{"formula": "TaO", "sg": "Pm-3m", "case": "neutral O vacancy defect", "xc": "r2SCAN with the RPA's correction", "formation energy of a neutral O vacancy including the random phase approximation correction [eV]": 5.51}
{"formula": "wurtzite BeO", "sg": "P63mc", "case": "neutral O vacancy", "xc": "r2SCAN with the RPA's correction", "formation energy of a neutral O vacancy including the random phase approximation correction [eV]": 8.06}
{"formula": "Ba3(AsO4)2", "sg": "R-3m", "case": "neutral O vacancy defect", "xc": "r2SCAN with the RPA's correction", "formation energy of a neutral O vacancy including the random phase approximation correction [eV]": 3.22}
{"formula": "Ti2CO", "sg": "I41/amd", "case": "neutral O vacancy defect", "xc": "r2SCAN with the RPA's correction", "formation energy of a neutral O vacancy including the random phase approximation correction [eV]": 5.08}
{"formula": "Li2ZnW2O8", "sg": "P-1", "case": "neutral O vacancy defect", "xc": "r2SCAN+U with the RPA's correction", "formation energy of a neutral O vacancy including the random phase approximation correction [eV]": 5.47}
{"formula": "Ru2O5", "sg": "C2/c", "case": "neutral O vacancy defect", "xc": "r2SCAN with the RPA's correction", "formation energy of a neutral O vacancy including the random phase approximation correction [eV]": 2.31}